DFT results

We ran PBE+D3 on CuBiO2 in P3m1 (under 8 GPa) and found that its V/N is 15.0 Å³ per atom.